ordered Ta0.5Nb0.5B (P-6m2), in the TaNbC2 lattice by r2SCAN => mean density of states in a window of roughly ±0.2 eV centred on EF 0.134 states/eV per atom, intraband plasma frequency ωp (isotropic average) 2.868 eV, Drude ħω_p (ab-plane component) 2.332 eV, c-axis unscreened plasma energy 3.714 eV, orientationally averaged ρλ figure of merit 37.73 10⁻¹⁶ Ω m², ρλ perpendicular to the c-axis 53.02 10⁻¹⁶ Ω m²